DFT results

Task: estimate the r2SCAN meta-GGA result for Lu2BiO3Cl3 (P21/m).
Answer: ion-clamped dielectric constant (r²SCAN) 3.63

Q: What does r2SCAN meta-GGA give for β-plumbous oxide?
A: The ion-clamped dielectric constant (r²SCAN) is 5.69.

Q: What does r2SCAN meta-GGA give for Ag3Al5S9 (C2, no. 5)?
A: The ion-clamped dielectric constant (r²SCAN) is 5.17.

Q: What does r2SCAN meta-GGA give for CaY2ZrS6 (C2/m, no. 12)?
A: The ion-clamped dielectric constant (r²SCAN) is 5.51.

Q: What does r2SCAN meta-GGA give for ZnBe4Se5 (P21, no. 4)?
A: The ion-clamped dielectric constant (r²SCAN) is 5.75.

Q: What does r2SCAN meta-GGA give for CdBe3Te4 (P-43m)?
A: The ion-clamped dielectric constant (r²SCAN) is 7.08.

Task: estimate the r2SCAN meta-GGA result for ordered K1.2Li0.8BaMgH6 (P1, no. 1).
Answer: ion-clamped dielectric constant (r²SCAN) 3.62

Q: What does r2SCAN meta-GGA give for Rb4Sr2ZrNbO7N (Pc)?
A: The ion-clamped dielectric constant (r²SCAN) is 3.71.

Task: estimate the r2SCAN meta-GGA result for CaBi2O(BO3)2 (Pnma, no. 62).
Answer: ion-clamped dielectric constant (r²SCAN) 4.29

Task: estimate the r2SCAN meta-GGA result for ordered Ga0.75Al0.25Sb (P-43m, no. 215).
Answer: ion-clamped dielectric constant (r²SCAN) 13.64

Task: estimate the r2SCAN meta-GGA result for GeSiSe3 (C2/m, no. 12).
Answer: ion-clamped dielectric constant (r²SCAN) 7.20

Q: What does r2SCAN meta-GGA give for Li2AcInSe4 (I-42m, no. 121)?
A: The ion-clamped dielectric constant (r²SCAN) is 6.12.